First-principles data

gallium(III) nitride (GaN), platinum substituting for gallium, charge +1, spin 1, about Cs symmetry, nucleus: Ga with 4 N at 1.93 to 1.96 Å, 3.22 Å from the atom with the most spin / HSE06 (remark: the ground state is unsure; the isotropic part lacks core polarization) / principal ⁶⁹Ga hyperfine value (smallest in size) -17.8 MHz / principal ⁶⁹Ga hyperfine value (middle in size) -19.7 MHz / principal ⁶⁹Ga hyperfine value (largest in size) -19.8 MHz